Computed values

the CuHf (130) surface (#63) was studied in r²SCAN+rVV10, where its surface energy γ equals 2.10 J m⁻².